First-principles data

## orthorhombic ScGaN<sub>2</sub> in Pmc2<sub>1</sub>
HSE06 results
calculated direct gap E<sub>g</sub>^dir: 3.73 eV
calculated E<sub>g</sub> (with SOC): 3.65 eV

## rhombohedral InSnTe in R-3m
r2SCAN+rVV10 results
crystal density: 5.58 g/cm3
formation energy ΔE<sub>cp</sub> relative to the most competing phases: 16 meV per atom
cohesive energy: 3.15 eV/atom

## BiRhO3 in Pnma
r2SCAN+rVV10 results
ΔE<sub>f</sub>: -1.14 eV/atom

## (121)-oriented orthorhombic ScReAl surface in Imma
r²SCAN results
surface energy σ: 2.00 J/m²

## trigonal Mg<sub>3</sub>SeS<sub>2</sub> in P-3m1
r²SCAN results
incompressibility: 75 GPa

## (100)-oriented tetragonal CaCrO<sub>4</sub> surface in I4<sub>1</sub>/amd, without spin polarization
r²SCAN results
ionization potential (IP): 7.71 eV

## ZnGeO<sub>3</sub> ilmenite
r2SCANh results
calculated band gap E<sub>g</sub>: 4.27 eV

## trigonal ZnZrCl<sub>6</sub> in P-31c
a fit to the RPA's screening (on r2SCAN's bands) results
inverse screening length: 1.28 Å⁻¹

## β-NiAl
r²SCAN results
crystal density: 6.08 g/cm3
formation energy ΔE<sub>cp</sub> relative to the most competing phases: -56 meV per atom
cohesive energy: 4.79 eV/atom
DOS(E<sub>F</sub>): 0.40 per eV per atom
experimental value: density = 5.86 g/cm³

## monoclinic Ag<sub>4</sub>CdGe<sub>2</sub>S<sub>7</sub> in Cc
r2SCAN+rVV10 results
crystal density: 4.88 g/cm3
formation energy ΔE<sub>cp</sub> relative to the most competing phases: 6 meV per atom
cohesive energy: 3.47 eV/atom

## orthorhombic Na<sub>2</sub>Si<sub>2</sub>O<sub>5</sub> in Pbcn
HSE06 results
ΔE<sub>f</sub>: -2.61 eV/atom
experimental value: formation enthalpy = -589.22 kcal/mol (α, 298 K, form stable above 951 K)

## hexagonal ZrCoSn in P-62m
r²SCAN results
calculated band gap E<sub>g</sub>: 0.00 eV

## scheelite-type ErVO<sub>4</sub>
DD-r2SCANH results
remark: 4f levels left out
calculated band gap E<sub>g</sub>: 4.99 eV

## monoclinic Gd<sub>5</sub>Y<sub>3</sub>O<sub>12</sub> in C2
r2SCAN, with HSE06's ε∞ results
maximum zone-center phonon frequency with LO-TO splitting: 608 cm^-1

## hexagonal BaThN<sub>2</sub> in P6<sub>3</sub>/mmc
r²SCAN results
incompressibility: 114 GPa

## In3AlO6 in R-3
full matrix elements in PBEsol, on HSE06's bands results
hole mobility calculated with full matrix elements: 2.8 cm2/V·s

## monoclinic AuBr<sub>2</sub> in C2/m
r2SCAN+rVV10 results
ΔE<sub>f</sub>: -0.11 eV/atom

## cavoite (CaV<sub>3</sub>O<sub>7</sub>)
r2SCAN+U results
crystal density: 3.53 g/cm3
formation energy ΔE<sub>cp</sub> relative to the most competing phases: 1 meV per atom

## SrCaZn3 in Cmcm
r2SCAN+rVV10 results
shear modulus: 15 GPa
E: 38 GPa

## tetragonal La<sub>4</sub>Ni<sub>3</sub>O<sub>10</sub>
r²SCAN results
ΔE<sub>f</sub>: -2.68 eV/atom

## CuGaTeS in Cc
HSEsol results
ΔE<sub>f</sub>: -0.54 eV/atom

## Y2Co2O7 in Fd-3m
r²SCAN results
crystal density: 5.72 g/cm3
formation energy ΔE<sub>cp</sub> relative to the most competing phases: 17 meV per atom
cohesive energy: 5.77 eV/atom

## orthorhombic Ba<sub>2</sub>Hg<sub>3</sub>Tl<sub>3</sub> in Amm2, without spin polarization
r²SCAN results
ΔE<sub>f</sub>: -0.42 eV/atom

## RhAs2 in P21/c
Boltzmann equation in r2SCAN results
r2SCAN BTE coherent share of κ<sub>lat</sub> at 300 K: 0.34 %
ratio of the largest to the smallest principal lattice thermal conductivity at 300 K calculated with r2SCAN: 1.21
smallest principal value of the lattice thermal conductivity tensor at 300 K calculated with the r²SCAN functional: 25.18 W/mK
mean relative phonon linewidth at 300 K (r2SCAN): 0.2 %
r2SCAN BTE lattice thermal conductivity at 300 K, averaged over x, y and z: 28.54 W/mK